Task: estimate the PBEsol+SOC result for the (001) facet of scandium chromium telluride (ScCr2Te4) in C2/m (6.1 Å film).
Answer: γ_surf 0.78 J/m²

Task: estimate the HSEsol result for the (10-10) facet of Eu-Hg-Pb compound EuHgPb in P6_3mc (4.3 Å film) (remark: doubtful: it includes the strain energy of another functional's geometry).
Answer: γ_surf 0.84 J/m²

Q: What does HSE06 give for the ScAuSnS2Se(010) surface in Cmcm (7.0 Å film)?
A: The γ_surf is 0.15 J/m².

Task: estimate the BLYP result for the (11-20) facet of potassium lead tin arsenide (K2PbSnAs2) in P3m1 (6.3 Å film).
Answer: γ_surf 0.23 J/m²

Task: estimate the PBEsol result for the (101) facet of Ba-Ca-Zn compound BaCaZn in P4/nmm (11.1 Å film).
Answer: γ_surf 0.60 J/m²

Q: What does PET-OMat-S (machine-learned potential) give for the (001) surface of Pb4S3Se in P21/m (11.9 Å film)?
A: The γ_surf is 0.12 J/m².

Task: estimate the r2SCAN result for the (010) facet of Pt-Ni-Zn compound Pt6NiZn2 in Fmmm (11.2 Å film) (remark: doubtful).
Answer: γ_surf 1.72 J/m²

Task: estimate the r2SCAN+SOC result for the Hf4AuGeN2(11-20) surface in P-6m2 (8.0 Å film) (remark: doubtful: it includes the strain energy of another functional's geometry).
Answer: γ_surf 1.87 J/m²

Q: What does r2SCAN+SOC give for the (010) facet of Zr-Pt-Pd compound ZrPt4Pd in Cmcm (11.9 Å film) (remark: doubtful: it includes the strain energy of another functional's geometry)?
A: The γ_surf is 2.33 J/m².

Q: What does HSE12s give for the (110) facet of La-Ag-Zn compound La5AgZn4 in P4/mmm (7.9 Å film) (remark: doubtful: it includes the strain energy of another functional's geometry)?
A: The γ_surf is 0.82 J/m².

Q: What does r2SCAN+D3(BJ) give for the (001) facet of tantalum niobium oxide (Ta2NbO6) in P4_2/mnm (13.0 Å film)?
A: The γ_surf is 2.14 J/m².

Q: What does r2SCAN give for the (110) facet of Ta-W-Mo compound Ta4WMo5 in P4/mmm (4.5 Å film)?
A: The γ_surf is 3.03 J/m².

Q: What does HSE06 give for the CuClI(100) surface in P-1 (16.2 Å film) (remark: doubtful: it includes the strain energy of another functional's geometry)?
A: The γ_surf is 0.25 J/m².

Q: What does vdW-DF3-opt2 give for the (110) facet of Pt-Pd-Cu compound Pt2Pd3Cu in P4/mmm (7.8 Å film) (remark: doubtful: it includes the strain energy of another functional's geometry)?
A: The γ_surf is 2.01 J/m².

Task: estimate the r2SCAN result for the (010) surface of CaZn2AlSi in Imm2 (12.3 Å film).
Answer: γ_surf 1.04 J/m²

Q: What does r2SCAN give for the RbFeO6I(11-20) surface in P312 (10.1 Å film) (remark: doubtful)?
A: The γ_surf is 0.74 J/m².

Q: What does PET-OMat-S (machine-learned potential) give for the (110) facet of Pt-Ga compound Pt8Ga in I4/mmm (11.7 Å film)?
A: The γ_surf is 1.80 J/m².

Task: estimate the r2SCAN result for the (10-10) facet of titanium gallium arsenide (Ti6Ga2As) in P-62m (12.1 Å film).
Answer: γ_surf 2.29 J/m²

Q: What does HSE06 give for the (10-10) surface of LuAgSn in P63mc (8.0 Å film) (remark: doubtful: it includes the strain energy of another functional's geometry)?
A: The γ_surf is 1.28 J/m².

Q: What does PET-MAD-S 1.6 (machine-learned potential) give for the (001) facet of scandium niobium germanide (ScNbGe) in I4/mmm (7.4 Å film)?
A: The γ_surf is 1.08 J/m².

Task: estimate the PBEsol result for the YHOSe(100) surface in P2_1/m (15.4 Å film).
Answer: γ_surf 0.52 J/m²

Task: estimate the LDA result for the Ba4AsBr5(100) surface in Immm (9.7 Å film) (remark: doubtful: it includes the strain energy of another functional's geometry).
Answer: γ_surf 0.51 J/m²

Task: estimate the HSE06 result for the LaInOSe2(100) surface in P4/nmm (8.2 Å film).
Answer: γ_surf 0.39 J/m²

Q: What does PBEsol give for the (11-20) facet of titanium vanadium molybdenum carbide (Ti2VMoC4) in R3m (7.5 Å film)?
A: The γ_surf is 3.38 J/m².

Task: estimate the MACE-MPA-0 (machine-learned potential) result for the (010) facet of Lu-Ni compound LuNi in Pnma (6.0 Å film).
Answer: γ_surf 1.20 J/m²

Q: What does PET-OMat-S (machine-learned potential) give for the (100) surface of PtNi2Ga in I-4m2 (7.5 Å film)?
A: The γ_surf is 1.82 J/m².

Task: estimate the PBEsol result for the (11-20) facet of Fe-Co compound FeCo7 in P-6m2 (3.7 Å film).
Answer: γ_surf 2.89 J/m²

Task: estimate the HSE06 result for the Au3SbBi2(100) surface in Cmcm (6.8 Å film) (remark: doubtful: it includes the strain energy of another functional's geometry).
Answer: γ_surf 0.50 J/m²

Q: What does TM give for the (010) facet of Co-Ni compound Co4Ni in Immm (7.0 Å film) (remark: doubtful: it includes the strain energy of another functional's geometry)?
A: The γ_surf is 3.05 J/m².

Q: What does LDA give for the (111) surface of V in Im-3m (3.4 Å film) (remark: doubtful: it includes the strain energy of another functional's geometry)?
A: The γ_surf is 2.92 J/m².
Experimentally, V (bcc, Im-3m) has a mean surface energy of 2.5 J/m².

Task: estimate the HSE12 result for the (11-20) facet of Mg-Pt-Al compound Mg2PtAl in P6_3/mmc (10.9 Å film) (remark: doubtful: it includes the strain energy of another functional's geometry).
Answer: γ_surf 1.38 J/m²

Q: What does SOGGA give for the LaFe2PN(100) surface in Cmcm (7.5 Å film) (remark: doubtful: it includes the strain energy of another functional's geometry)?
A: The γ_surf is 2.05 J/m².